{"formula": "cubic Ra2ScPtO6", "sg": "Fm-3m", "case": "S atom occupying an O lattice site (SO), 1 out of 24", "xc": "HSE12s", "remark": "doubtful: the cell isn't fully relaxed", "electronic density of states near the Fermi level (within about 0.4 eV) [states/eV per atom]": 0.371}
{"formula": "BaSrLaO3", "sg": "C2/c", "xc": "TM", "electronic density of states near the Fermi level (within about 0.4 eV) [states/eV per atom]": 0.268}
{"formula": "trigonal HfTi3Al2", "sg": "P-3m1", "case": "Zr atom occupying a Ti lattice site (ZrTi) (14-fold site), 11.1% Zr substitution", "xc": "r²SCAN+SOC", "electronic density of states near the Fermi level (within about 0.4 eV) [states/eV per atom]": 0.903}
{"formula": "hexagonal Hf5CuPb3", "sg": "P6_3/mcm", "xc": "r2SCAN", "electronic density of states near the Fermi level (within about 0.4 eV) [states/eV per atom]": 0.677}
{"formula": "tetragonal LaAu2Ge2", "sg": "P4/nmm", "case": "neutral La-site vacancy (VLa), supercell size: 40 atoms", "xc": "PBEsol", "electronic density of states near the Fermi level (within about 0.4 eV) [states/eV per atom]": 0.395}
{"formula": "trigonal Zr5Te6", "sg": "P-3m1", "case": "Pb atom occupying a Zr lattice site (PbZr) (site 4 of 4), 1 out of 15", "xc": "PBEsol", "electronic density of states near the Fermi level (within about 0.4 eV) [states/eV per atom]": 0.596}
{"formula": "cubic TiMnFe4", "sg": "F-43m", "xc": "PBEsol", "electronic density of states near the Fermi level (within about 0.4 eV) [states/eV per atom]": 0.975, "spin polarization near the Fermi level [%]": 12.55, "largest local magnetic moment (spin contribution) [Bohr magnetons]": 3.235}
{"formula": "Pd5Al2", "sg": "P-1", "case": "neutral Al vacancy, 28-atom cell", "xc": "LDA", "electronic density of states near the Fermi level (within about 0.4 eV) [states/eV per atom]": 0.432}
{"formula": "tetragonal CoNi8", "sg": "I4/mmm", "case": "Cu atom occupying a Ni lattice site (CuNi) (next to 1 Co and 11 Ni), 1 out of 24", "xc": "PBEsol", "electronic density of states near the Fermi level (within about 0.4 eV) [states/eV per atom]": 1.373, "spin polarization near the Fermi level [%]": -66.39, "total magnetic moment per cell [Bohr magnetons]": 18.86, "largest local magnetic moment (spin contribution) [Bohr magnetons]": 1.794}
{"formula": "La5CoAu2", "sg": "Pbam", "xc": "r²SCAN+rVV10", "electronic density of states near the Fermi level (within about 0.4 eV) [states/eV per atom]": 0.971}
{"formula": "triclinic HfW3C4", "sg": "P-1", "case": "Zr atom occupying a W lattice site (ZrW) (site 2 of 2), 1 out of 12", "xc": "r2SCAN", "remark": "doubtful: the cells may differ in a second way, such as a distortion that only some of them made, so their differences needn't come from the stated change", "electronic density of states near the Fermi level (within about 0.4 eV) [states/eV per atom]": 0.277}
{"formula": "monoclinic Sc3Hf9Al23Ga", "sg": "Cm", "xc": "r²SCAN+SOC", "electronic density of states near the Fermi level (within about 0.4 eV) [states/eV per atom]": 0.329}
{"formula": "tetragonal Sr4RuFe3O12", "sg": "P4/mmm", "case": "neutral Fe-site vacancy (VFe) (site 1 of 3), supercell size: 40 atoms", "xc": "r2SCAN", "remark": "doubtful", "electronic density of states near the Fermi level (within about 0.4 eV) [states/eV per atom]": 0.213, "total magnetic moment per cell [Bohr magnetons]": 23.87}
{"formula": "MnNb2S6", "case": "neutral S-site vacancy (VS) (site 2 of 3) in a sheet, supercell size: 27 atoms", "xc": "r2SCAN", "remark": "not the ground state", "electronic density of states near the Fermi level (within about 0.4 eV) [states/eV per atom]": 0.216, "spin polarization near the Fermi level [%]": -25.47, "total magnetic moment per cell [Bohr magnetons]": 9.152, "largest local magnetic moment (spin contribution) [Bohr magnetons]": 3.606}
{"formula": "RuSn2", "sg": "I4/mcm", "xc": "HSE06", "electronic density of states near the Fermi level (within about 0.4 eV) [states/eV per atom]": 0.462}
{"formula": "orthorhombic Co2PdCu3Sn2", "sg": "Fmmm", "xc": "HISS", "electronic density of states near the Fermi level (within about 0.4 eV) [states/eV per atom]": 0.229, "spin polarization near the Fermi level [%]": -6.35, "largest local magnetic moment (spin contribution) [Bohr magnetons]": 1.901}
{"formula": "orthorhombic TiTaPt2Al4", "sg": "Pmm2", "xc": "vdW-DF3-opt1", "electronic density of states near the Fermi level (within about 0.4 eV) [states/eV per atom]": 0.690}
{"formula": "rhombohedral La6IrCoPt2", "sg": "R3", "xc": "HSE06", "electronic density of states near the Fermi level (within about 0.4 eV) [states/eV per atom]": 0.614}
{"formula": "BaPdAgSb2", "sg": "Cmme", "case": "Bi substituting for Sb (4-fold site), 1 in 12", "xc": "PBEsol", "electronic density of states near the Fermi level (within about 0.4 eV) [states/eV per atom]": 0.368}
{"formula": "monoclinic Ag2SnSb", "sg": "P2_1/m", "case": "neutral H at an interstitial site (H(i)), supercell size: 32 atoms", "xc": "PBEsol", "electronic density of states near the Fermi level (within about 0.4 eV) [states/eV per atom]": 0.368}
{"formula": "Ba2ScPbO6", "sg": "Fm-3m", "case": "neutral H interstitial, 40-atom cell", "xc": "PBEsol", "remark": "doubtful: the cell isn't fully relaxed", "electronic density of states near the Fermi level (within about 0.4 eV) [states/eV per atom]": 0.737}
{"formula": "rhombohedral Ba8Ir4CuAu3", "sg": "R3m", "xc": "LDA", "electronic density of states near the Fermi level (within about 0.4 eV) [states/eV per atom]": 0.678}
{"formula": "tetragonal TiCoPtAl", "sg": "I-4m2", "xc": "OFR2", "remark": "doubtful: the average over energy may be far from the value at the Fermi level itself, and can even change the other way", "electronic density of states near the Fermi level (within about 0.4 eV) [states/eV per atom]": 0.578}
{"formula": "Al3B4N6As", "sg": "R3m", "xc": "HSE06", "electronic density of states near the Fermi level (within about 0.4 eV) [states/eV per atom]": 0.045}